DFT results

With scalar-relativistic Hartree-Fock, we obtain for an isolated neutral Ga–Cs atom pair (pair energy minus the sum of the isolated-atom energies, lowest state found) (remark: not checked against measurements) a potential energy of interaction with the atoms 1.3 Å apart of 62.09 eV, a potential energy of interaction with the atoms 1.4 Å apart of 44.01 eV, a potential energy of interaction with the atoms 1.5 Å apart of 31.47 eV, a potential energy of interaction with the atoms 1.6 Å apart of 22.68 eV, a potential energy of interaction with the atoms 1.8 Å apart of 12.05 eV and a potential energy of interaction with the atoms 2 Å apart of 6.570 eV. Calculations on one H2 molecule in sp²-bonded amorphous phase of BN with transition-state theory on r2SCAN on r2SCAN+rVV10 geometries (remark: not checked against measurements; the glass is a bond-switching model; for the intact gas, which may also react with the glass; uncertain by an order of magnitude or more; a real film may be far more permeable; in some cells the gas reacts beyond the saddle) yield a median log10 gas permeability over 5 cells (mol·m⁻¹·s⁻¹·Pa⁻¹, dilute limit, 25 °C) of -40.3, a median log10 gas permeability over 5 cells (mol·m⁻¹·s⁻¹·Pa⁻¹, dilute limit, 200 °C) of -30.3 and a median log10 gas permeability over 5 cells (mol·m⁻¹·s⁻¹·Pa⁻¹, dilute limit, 400 °C) of -25.3. Calculations on interstitial As (As_i) in monoclinic ZrO2 (space group P2_1/c) (minimum-energy geometry along the jump path) with PBEsol (remark: not checked against measurements) yield a charge-state -1 relaxation volume, Fermi level pinned to the valence band edge of 12.2 Å^3 and a relaxation volume at charge -1, Fermi level at the bottom of the conduction band of 11.2 Å^3. With rev-vdW-DF2, we obtain for scission of surface-bound Al(CH3)2Cl2 into surface-bound Al(CH3)Cl2 and CH3 on the Al/Rh termination of RhAl(110) (remark: this method missed its lab check) an activation energy (Ea) relative to the adsorbed reactant state of 0.13 eV. With RPBE//r2SCAN+rVV10, we obtain for the etch step *PtF2 + *F → PtF3(g) (the Pt is an adatom, and takes F from the terrace) on F-covered Pt(111) (3.7 F atoms per nm² on the terrace) (1.07 nm^2 surface supercell) (remark: not checked against measurements; its electronic state is in doubt; the open-shell product is less sure) a reaction energy to the separated products of 1.33 eV and a desorption energy (E_des) of the gas-phase product of 1.75 eV. With HSE06 on r2SCAN geometries, we obtain for an O atom (bonded to 2 Ga and 2 Zn at 1.90 to 2.18 Å) in amorphous InGaZnO4 (cooled at 3 K/ps) (defect-free, quenched sample 3) (remark: such values missed their lab check; a learned potential made the glass) a ¹⁷O QCC (C_Q) of 4.16 MHz. With transition-state theory on optB88-vdW//r2SCAN+rVV10, we obtain for the reaction HfCp2Me2 → Hf(C5H5)2Me* + Me* (with further changes of bonds; HfCp2Me2 = bis(cyclopentadienyl)dimethylhafnium) on bare C54-TiSi2(001) (1.57 nm² cell, gas at 10 Pa) (remark: r2SCAN+rVV10 missed its lab check on sticking probabilities; a lower path may exist; a lower, reacted state exists; other bonds change too; the product can fall back, so it assumes a further step that takes 1 s; the slab has a lower form; with estimated vibrations) a log10 of the net turnover frequency in s⁻¹ at 150 °C, neglecting competing reactions of -3.0, a log10 of the net turnover frequency in s⁻¹ at 250 °C, neglecting competing reactions of -3.6, a log10 of the net turnover frequency in s⁻¹ at 350 °C, neglecting competing reactions of -5.4 and a log10 of the net turnover frequency in s⁻¹ at 450 °C, neglecting competing reactions of -6.8. With HSE06 on r2SCAN geometries, we obtain for a Zn atom (bonded to 4 O; to 5 O without the defect; 3.38 Å from the defect) at interstitial H (charge -1; as H on metal; nearest metals Zn at 1.6 Å, Zn at 1.8 Å, In at 2.2 Å, Zn at 2.6 Å and Zn at 3.4 Å) in amorphous In-Zn oxide (In:Zn = 1:3) (remark: such values missed their lab check; a learned potential made the glass; usually not the lowest form at this charge; includes a lasting rearrangement of the glass) a nuclear quadrupole coupling constant C_Q of ⁶⁷Zn of -17.6 MHz. With r2SCAN ΔSCF on r2SCAN+rVV10 geometries, we obtain for a C atom (in C2H6N; bonded to 3 H and N; one of 2 alike) of the adsorbed product of the step Hf(NMe2)4 → Hf(NMe2)3* + NMe2* on adsorbate-free Ir (111) facet (θ = 0.98 nm⁻²) (remark: its lab check passed, but had no case like this; the product may have lower forms) a C 1s binding energy (referenced to the Fermi level, calibrated to one measured line) of 285.09 eV. Calculations on gaseous Si(iBu)Cl2 (name: dichloro(isobutyl)silicon) with ωB97M-V//ωB97X-D3(BJ) (remark: not checked against measurements) yield a vertical ionisation energy (VIE) of 8.01 eV, an adiabatic ionization energy (AIE) of 6.80 eV, an EA_vert of 1.35 eV and a VDE of the anion of 2.98 eV. Calculations on the reaction MoO2(NH3)Cl2* → MoO2(NH3)Cl* + Cl* on Mo/N-terminated β-Mo2N(001) with r2SCAN+rVV10//rev-vdW-DF2 (remark: the same calculation in rev-vdW-DF2 missed its lab check) yield an activation energy (Ea) relative to the adsorbed reactant state of 0.37 eV. With B2GP-PLYP-D3(BJ)//ωB97X-D3(BJ), we obtain for the gas-phase dissociative electron attachment e⁻ + cyclohexanone → C6H9O⁻ (SMILES O=C1[CH]CCCC1) + H (remark: not checked against measurements) a thermochemical reaction threshold ΔE(0 K) of 2.31 eV.